First-principles data

Formula, Space group, observed, Theory, Remark, Result
SiGe, C2/m, -, PBEsol, -, isotropic shear modulus μ (Hill approximation) 56.49 GPa; polycrystalline Young's modulus (Hill) 137.6 GPa; VRH Poisson's ratio 0.217; estimated Vickers hardness (empirical correlation) 8.531 GPa; longitudinal wave speed c_L in a polycrystal 6.310 km/s
MoW4Ge3Si7, Cm, -, PET-OMat-S (machine-learned potential), -, isotropic shear modulus μ (Hill approximation) 145.8 GPa; polycrystalline Young's modulus (Hill) 350.8 GPa
2H-Ge, -, "Ge (Fd-3m): Young's modulus 128 GPa; Ge (diamond cubic, Fd-3m): shear modulus 52 GPa (300 K, square root of c44(c11-c12)/2 from single-crystal constants)", PBE, -, isotropic shear modulus μ (Hill approximation) 43.72 GPa; polycrystalline Young's modulus (Hill) 105.3 GPa; elastic constant C11 122.3 GPa; elastic constant C12 31.21 GPa; elastic constant C13 21.40 GPa; elastic constant C33 140.8 GPa
Al4TeSeS2, P3m1, -, PET-OMat-S+D3(BJ) (machine-learned potential), -, isotropic shear modulus μ (Hill approximation) 17.59 GPa; polycrystalline Young's modulus (Hill) 44.24 GPa; elastic constant C11 87.59 GPa; elastic constant C12 22.70 GPa; elastic constant C13 11.38 GPa; elastic constant C33 36.31 GPa
Zn2PBr, R3m, -, PET-MAD-S 1.6+D3(BJ) (machine-learned potential), -, isotropic shear modulus μ (Hill approximation) 20.97 GPa; polycrystalline Young's modulus (Hill) 53.66 GPa; elastic constant C11 106.4 GPa; elastic constant C12 40.98 GPa; elastic constant C13 11.44 GPa; elastic constant C33 54.99 GPa
In2TeSe, R3m, -, LDA, doubtful, isotropic shear modulus μ (Hill approximation) 16.65 GPa; polycrystalline Young's modulus (Hill) 42.45 GPa; elastic constant C11 65.30 GPa; elastic constant C12 22.39 GPa; elastic constant C13 17.98 GPa; elastic constant C33 42.63 GPa
Co3PtSi8, C2/m, -, PET-OMat-S (machine-learned potential), -, isotropic shear modulus μ (Hill approximation) 49.71 GPa; polycrystalline Young's modulus (Hill) 135.1 GPa
Ru4GeSi3, R3, -, PET-OMat-S (machine-learned potential), -, isotropic shear modulus μ (Hill approximation) 83.10 GPa; polycrystalline Young's modulus (Hill) 217.2 GPa; elastic constant C11 321.9 GPa; elastic constant C12 133.5 GPa; elastic constant C13 110.4 GPa; elastic constant C33 334.9 GPa
CdHf5, P-62m, -, SevenNet-0 (machine-learned potential), -, isotropic shear modulus μ (Hill approximation) 6.26 GPa; polycrystalline Young's modulus (Hill) 18.39 GPa; elastic constant C11 102.5 GPa; elastic constant C12 88.33 GPa; elastic constant C13 99.90 GPa; elastic constant C33 109.7 GPa
PbCaO2, Pmma, -, revPBE, -, isotropic shear modulus μ (Hill approximation) 30.18 GPa; polycrystalline Young's modulus (Hill) 78.90 GPa; VRH Poisson's ratio 0.307; longitudinal wave speed c_L in a polycrystal 3.987 km/s; transverse sound velocity v_t of the polycrystalline aggregate 2.103 km/s
CuZn3O4, C2/m, -, SevenNet-l3i5 (machine-learned potential), -, isotropic shear modulus μ (Hill approximation) 49.80 GPa; polycrystalline Young's modulus (Hill) 132.1 GPa; VRH Poisson's ratio 0.326; longitudinal wave speed c_L in a polycrystal 5.434 km/s; transverse sound velocity v_t of the polycrystalline aggregate 2.761 km/s; Θ_D (elastic) 423.6 K
InAlN2, P3m1, -, PBEsol, -, isotropic shear modulus μ (Hill approximation) 76.03 GPa; polycrystalline Young's modulus (Hill) 197.3 GPa; elastic constant C11 264.0 GPa; elastic constant C12 109.5 GPa; elastic constant C13 96.13 GPa
NbZrSi2O8, I-4m2, -, SevenNet-0 (machine-learned potential), -, isotropic shear modulus μ (Hill approximation) 75.89 GPa; polycrystalline Young's modulus (Hill) 200.7 GPa; elastic constant C11 318.4 GPa; elastic constant C12 69.64 GPa; elastic constant C13 140.4 GPa; elastic constant C33 385.3 GPa
cubic perovskite AlBiO3, Pm-3m, -, r2SCAN, -, isotropic shear modulus μ (Hill approximation) 130.1 GPa; polycrystalline Young's modulus (Hill) 323.6 GPa; elastic constant C11 348.7 GPa; elastic constant C12 141.5 GPa; elastic constant C44 151.4 GPa
MgZnGa4N4F4, F-43m, -, SevenNet-0 (machine-learned potential), -, isotropic shear modulus μ (Hill approximation) 17.12 GPa; polycrystalline Young's modulus (Hill) 48.72 GPa; elastic constant C11 109.4 GPa; elastic constant C12 102.6 GPa; elastic constant C44 42.31 GPa; VRH Poisson's ratio 0.423
Zr2V2GeSi, P4mm, -, SevenNet-l3i5 (machine-learned potential), -, isotropic shear modulus μ (Hill approximation) 45.81 GPa; polycrystalline Young's modulus (Hill) 123.6 GPa; elastic constant C11 175.9 GPa; elastic constant C12 151.0 GPa; elastic constant C13 83.09 GPa; elastic constant C33 240.0 GPa